Computed values

| compound | space group | system | method | remark | result | experiment |
|---|---|---|---|---|---|---|
| cubic KNaO | #216 | - | DFT (PBE) | - | cell parameter a 6.106 Å; mass density 2.279 g cm⁻³; mean NN distance 2.644 Å; shortest bond length from Na to its first coordination sphere 2.644 Å; largest Na–ligand distance in the first coordination shell 2.644 Å | - |
| LuTaO4 | P-4m2 | at 15 GPa | DFT (PBE) | - | cell parameter a 3.511 Å; lattice constant c 5.201 Å; mass density 10.88 g cm⁻³; mean NN distance 2.075 Å; shortest bond length from Lu to its first coordination sphere 2.135 Å; largest Lu–ligand distance in the first coordination shell 2.135 Å | LuTaO4 (phase not stated) at ambient pressure: density = 9.75 g/cm³ |
| monoclinic TiTa₄VC₄ | #12 | biaxial ε∥ = -1%, (001) plane | DFT (PBEsol) | - | cell parameter a 14.45 Å; unit-cell parameter b 3.053 Å; lattice constant c 5.370 Å; mass density 12.29 g cm⁻³; mean NN distance 2.130 Å; shortest bond length from Ti to its first coordination sphere 2.153 Å | - |
| tetragonal ferrous fluoride | #136 | - | DFT (PBEsol) | doubtful | cell parameter a 5.007 Å | a = 4.7 Å (tP6) |
| tetragonal HfGeTiSiO₈ | #119 | pressure: 5 GPa | DFT (PBEsol) | - | cell parameter a 6.423 Å; lattice constant c 6.143 Å; mass density 5.963 g cm⁻³; mean NN distance 1.764 Å; shortest bond length from Ti to its first coordination sphere 1.774 Å; largest Ti–ligand distance in the first coordination shell 1.774 Å | - |
| tetragonal cupric sulfide | #131 | ε_[110] = +1%, uniaxial | DFT (PBE) | - | cell parameter a 3.502 Å; lattice constant c 5.996 Å; mass density 4.318 g cm⁻³; mean NN distance 2.305 Å; shortest bond length from Cu to its first coordination sphere 2.305 Å; largest Cu–ligand distance in the first coordination shell 2.305 Å | unstrained CuS (P63/mmc): density = 4.76 g/cm³ |
| tetragonal GeBiSbTe₄ | #119 | - | DFT (PBEsol) | - | cell parameter a 6.078 Å; lattice constant c 11.92 Å; mass density 6.893 g cm⁻³; mean NN distance 2.990 Å | - |
| SnC | R3m | +1.5% biaxial strain in the (0001) plane | DFT (PBE) | - | cell parameter a 3.649 Å; lattice constant c 43.85 Å; mass density 6.441 g cm⁻³; mean NN distance 2.209 Å; shortest bond length from C to its first coordination sphere 2.207 Å; largest C–ligand distance in the first coordination shell 2.225 Å | - |